r²SCAN gives θ-Ni2Si [P63/mmc] a near-Fermi-level density of states (DOS, window half-width ≈ 0.2 eV) of 0.538 states/eV per atom.
PET-OMat-S (machine-learned potential) gives trigonal Cd7HgSe8 [P3m1] a C44 of 13.78 GPa, a Voigt-Reuss-Hill Poisson ratio ν_VRH of 0.342, a polycrystalline longitudinal elastic wave velocity v_l of 3.415 km s⁻¹, a transverse elastic wave velocity in the polycrystal of 1.672 km s⁻¹ and a Θ_D (elastic) of 179.9 K.
rev-vdW-DF2 predicts that LiH [Fm-3m] (+2% biaxial strain in the (001) plane, other dimensions held) has an elastic strain energy of 1.290 meV/atom and a half-trace of the in-plane stress tensor (compression negative) of 1.713 GPa.
GGA-PBE gives rhombohedral N5Nb2Ti3 [R-3m] (pressure: 12 GPa) a near-Fermi-level density of states (DOS, window half-width ≈ 0.2 eV) of 0.411 states/eV per atom.
GGA-PBE gives GaB3SbAs3 [Ima2] (Cm order with 42% unlike pairs) (remark: doubtful: it includes the strain energy of another functional's geometry) an energy per atom referenced to the R3m atomic arrangement of 9.447 meV/atom.
HSE gives trigonal Au2BrCl [P3m1] a calculated E_gap of 1.11 eV.
GGA-PBEsol gives Zn2SSe [P3m1] a calculated direct band gap of 1.317 eV.
HSE gives tetragonal GaN2Sc [P4/mmm] a calculated E_gap of 0.44 eV.
HSE06@PBE predicts that monoclinic HfO4Zr [Pc] has a calculated E_gap of 5.77 eV.
B3LYP gives orthorhombic Ba3HfO9Sn2 [Cmmm] a calculated E_gap of 4.23 eV.
GGA-PBEsol gives orthorhombic CoFe2Ni [Pmmm] (+1% equibiaxial strain in (100)) a net magnetization of 1.79 μB per atom.
GGA-PBE predicts that orthorhombic HfTa [Cmmm] has a near-Fermi-level density of states (DOS, window half-width ≈ 0.2 eV) of 1.696 states/eV per atom.
RPBE predicts that Zn7MnAs4 [P-42m] (at 1 GPa) has a near-Fermi-level density of states (DOS, window half-width ≈ 0.4 eV) of 0.371 states/eV per atom, a spin polarization around the Fermi energy of 3.32 % and a largest local spin magnetic moment μ_spin of 2.829 μB.
GGA-PBEsol predicts that orthorhombic K2MnS2 [Ibam] (+0.8% strain applied along the [100] axis) has a maximum first-shell bond length around sulfur of 2.406 Å and a mean transverse normal strain of -0.277 %.
PBEsol+D3 predicts that trigonal AlIn5N6 [P3m1] (+0.75% equibiaxial strain in (0001)) (remark: doubtful: the gap is so narrow that the bands may be crossed or inverted) has a calculated E_gap of 0.11 eV.
GGA-PBEsol gives monoclinic Al2Ga4P5Sb [Cm] a shortest center-to-vertex distance in the P coordination polyhedron of 2.326 Å and a maximum first-shell bond length around phosphorus of 2.414 Å.
WC gives orthorhombic CaO6SrZr2 [Imm2] a calculated direct band gap of 3.751 eV.
MACE-MPA-0+D3(BJ) (machine-learned potential) predicts that monoclinic AuCu7O4 [P2/m] (remark: doubtful: it relaxed to a cell whose proportions differ from the given one's by over 8%) has an average volume per atom of 13.2 Å3/atom.
GGA-PBE predicts that B2 AlPt [Pm-3m] has a near-Fermi-level density of states (DOS, window half-width ≈ 0.2 eV) of 0.330 states/eV per atom and an average electron speed at the Fermi level of 10.22 10⁵ m/s.
GGA-PBE gives a two-dimensional (2D) nanosheet of Se4TaZr (+1.6% equibiaxial in-plane strain) a ⟨d_NN⟩ of 2.642 Å, a vertical height h between the lowest and highest atoms of 3.234 Å, a shortest center-to-vertex distance in the Ta coordination polyhedron of 2.624 Å and a maximum first-shell bond length around tantalum of 2.639 Å.
SCAN predicts that tetragonal FeMnNi3Pd3 [P-4m2] (+1% strain applied along the [110] axis) has a net magnetization of 1.31 μB per atom.
GGA-PBEsol gives rhombohedral AlGaO6Y2 [R3] (lattice fixed to that of Sc2GaAlO6) a ⟨d_NN⟩ of 1.921 Å and an avg. NN distance at the Y site (6 neighbors) of 2.201 Å.
GGA-PBEsol gives OZn (shear strain of +1.8% between the [0001] and [11-20] directions) an elastic strain energy of 0.418 meV/atom and a shear component of the stress tensor of 0.642 GPa.
GGA-PBEsol predicts that 4H-CGe [P63mc] (-1% equibiaxial strain in (0001)) has an average volume per atom of 11.7 Å3/atom.
MACE-MPA-0 (machine-learned potential) gives layered LiNbO2 (remark: without LO-TO splitting) a top zone-centre optical mode of 535 cm-1.
GGA-PBE gives monoclinic CoFe5Mn [Cm] (+1% equibiaxial strain in (100)) a net magnetization of 2.16 μB per atom.
GGA-PBEsol gives rhombohedral CdMn4S5 [R-3m] (+1.5% equibiaxial strain in (0001)) a net magnetization of 1.71 μB per atom.
r²SCAN predicts that rhombohedral Ag2Br3 [R-3c] has an average volume per atom of 26.4 Å3/atom.
DFT-LDA predicts that cubic Fe2Th [Fd-3m] (pressure: 3 GPa) has a net magnetization of 0.98 μB per atom.
GGA-PBE predicts that tetragonal AsBeLi [P4/nmm] (+1.5% equibiaxial strain in (110)) has an out-of-plane strain ε_⊥ for the (110) orientation of -1.444 %.
GGA-PBEsol gives cubic C4SiTa3 [P-43m] (shear strain of +1.5% between the [001] and [110] directions) a near-Fermi-level density of states (DOS, window half-width ≈ 0.2 eV) of 0.545 states/eV per atom, an elastic strain energy of 0.765 meV/atom and a shear component of the stress tensor of 1.255 GPa.
PET-OMat-S (machine-learned potential) predicts that tetragonal Ag2Cu7Pt3 [P-4m2] has a lowest ω_opt(Γ) (< 0 if imaginary) of 57.60 cm-1.